According to PBEsol (partly with r2SCAN force constants) + T-matrix and Boltzmann transport, a Si atom occupying a Be lattice site in wurtzite beryllium oxide in P6_3mc (defects of charge +2, no scattering by free electrons or holes, mean over crystal directions) (remark: the same calculation in r2SCAN missed its lab check on dopants that give free carriers; the defect's scattering is probably a little low; the force constants are rough) has a lattice thermal conductivity at 300 K (1e17 defects/cm³) of 371 W/(m K), a lattice thermal conductivity at 300 K (1e18 defects/cm³) of 367 W/(m K), a lattice thermal conductivity at 300 K (1e19 defects/cm³) of 335 W/(m K), a lattice thermal conductivity at 300 K (1e20 defects/cm³) of 205 W/(m K) and a lattice thermal conductivity at 300 K (1e21 defects/cm³) of 82.4 W/(m K).

At the r2SCAN level, a substitutional N dopant in diamond-cubic germanium (total magnetic moment 1 μB for q = 0 and 0 μB for q = -1, metastable configuration at q = 0) (remark: from an extrapolated curve; such values missed their lab check) shows a relaxation energy (charge 0, from the geometry of charge -1) of 0.29 eV and a Huang Rhys factor (charge 0, from the geometry of charge -1) of 20.

At the r2SCAN level, Ni at the Σ5 (310)[001] symmetric tilt grain boundary in fcc Rh (substituting for Rh, 1.09 solute atoms per nm²) shows a shortest Ni-Rh distance of 2.39 Å, a Bader charge of the Ni solute of 0.21 e and an expansion normal to the boundary, relative to the clean one of -0.03 Å.

At the LAK ΔSCF on r2SCAN geometries level, an In atom (with a share of the trapped electrons; neighbours O at 2.07, 2.21, 2.31 and 2.58 Å; nearest metal Ga at 2.70 Å; 2.06 Å from the defect) at an O vacancy holding one H (charge -1; as H on metal; the missing O was bonded to 4 In; nearest metals In at 2.1 Å, In at 2.3 Å, In at 2.3 Å, In at 2.6 Å and Ga at 3.1 Å) in amorphous In-Ga-O with In:Ga = 1:1 (remark: not checked against measurements; a learned potential made the glass; it may ionize in a larger cell; metals trap two of the electrons, and in HSE06 such forms are almost never as stable as charge +1; without the cell's charged background, about 0.2 eV higher per unit of positive charge) shows a core-level In 3d binding-energy shift (relative to its element's mean in the defect-free film) of -1.10 eV.

According to PBE0-D3(BJ)//ωB97X-D3(BJ), the gas-phase ion-pair dissociation e⁻ + AsHBr2 → AsHBr⁺ + Br⁻ + e⁻ (remark: not checked against measurements) has a thermochemical threshold energy at 0 K of 8.17 eV.

At the transition-state theory on ωB97M-V//r2SCAN+rVV10 level, the reaction O-H* + Hf(NMe2)4 → O-Hf(NMe2)3* + HNMe2 (Hf(NMe2)4 = tetrakis(dimethylamido)hafnium) at a full inhibitor layer of bis(dimethylamino)dimethylsilane (bound by SiMe2(NMe2)2 + H* → SiC4H12N* + C2H7N; 2.1 per nm²) on amorphous SiO2 with 4.1 OH per nm² (1.45 nm² cell, gas at 10 Pa) (remark: not checked against measurements; one patch of a glass that a learned potential made; the slab has a lower form; with estimated vibrations) shows a Arrhenius activation energy of the reaction from the adsorbed state (250 °C) of 0.44 eV, a log10 of the rate constant of the reaction from the adsorbed state in s⁻¹ (250 °C) of 7.1, a log10 of the reverse rate constant in s⁻¹ (250 °C) of 1.3, a Arrhenius activation energy of desorption of the gaseous product (250 °C) of 0.53 eV, a log10 of the rate constant of desorption of the gaseous product in s⁻¹ (250 °C) of 10.3 and a log10 of the reaction probability per collision (250 °C) of -5.0.

At the r2SCAN level, a substitutional W dopant in diamond cubic silicon in Fd-3m (charge-state-specific ground-state geometry) shows a relaxation volume (charge 0) of 6.2 Å³, a slope of the formation energy with tensile biaxial strain in the (001) plane (charge 0) of -47 meV/% and a slope of the formation energy with tensile strain under uniaxial stress along [110] (charge 0) of -22 meV/%.

According to r2SCAN+rVV10//rev-vdW-DF2, the surface reaction TaHI4_ads + H_ads → TaI4_ads + H2_ads on Al-terminated Al3Ta(110) (remark: this method puts whole depositions too far uphill) has a reaction energy (each species adsorbed separately) of 0.06 eV.

At the PBEsol ΔSCF on r2SCAN geometries level, the O-Mg pair (O_i–Mg_Zn) in InGaZnO4 (IGZO) in P2/m (Ga and Zn ordered in rows, charge +2, atom: Mg with 6 O at 1.92 to 2.39 Å, part of the defect) (remark: such values missed their lab check, which had only other elements; the frozen core may make Mg's shifts 10 to 20% too large) shows a core-level Mg 2p binding-energy shift (relative to Mg on Zn's site at charge 0) of 0.96 eV.

At the optB88-vdW//r2SCAN+rVV10 level, the reaction O-[C3H9Si]* + MoO2Cl2 → O-MoOCl2(O[C3H9Si])* at a full inhibitor layer of (dimethylamino)trimethylsilane (bound by SiMe3(NMe2) + H* → SiC3H9* + C2H7N; 2.7 per nm²) on a-MoO3 surface (4.1 OH nm⁻²) representing the native oxide of molybdenum (1.46 nm² supercell) (remark: not checked against measurements; from a constrained structure, not a true saddle; one patch of a glass that a learned potential made) shows a transition-state energy (relative to the separated reactants) of 0.46 eV and an activation barrier (from the adsorbed state) of 0.95 eV.

At the PBEsol + Boltzmann transport with a constant relaxation time level, lanthanum copper germanide (La2CuGe6) in Amm2 (after r2SCAN structural relaxation, unit cell with b < a < c) (remark: the same calculation in r2SCAN missed its lab check on Hall coefficients for a constant mean free path; so anisotropic that a polycrystal's value can lie far from the mean) shows an ordinary weak-field Hall coefficient at 295 K (negative if electron-like) (field along a) of 4.73 ×10⁻¹⁰ m³/C, an ordinary weak-field Hall coefficient at 295 K (negative if electron-like) (field along b) of 11.4 ×10⁻¹⁰ m³/C, an ordinary weak-field Hall coefficient at 295 K (negative if electron-like) (field along c) of 1.97 ×10⁻¹⁰ m³/C and an ordinary weak-field Hall coefficient at 295 K (negative if electron-like) (averaged over directions) of 6.02 ×10⁻¹⁰ m³/C.

At the r2SCAN level, polar orthorhombic (Pca21) Hf0.5Zr0.5O2 with Ge on 3.12% of the cation sites and Ti on 3.12% of the cation sites (unstressed, disorder represented by a single Hf15Zr15GeTiO64 quasirandom cell) (remark: not checked against measurements) shows a Hill bulk modulus of 181 GPa and a Hill shear modulus of 99 GPa.